First-principles data

## SrVSbO6 [P1]
r²SCAN results
volume: 13.9 Å³ per atom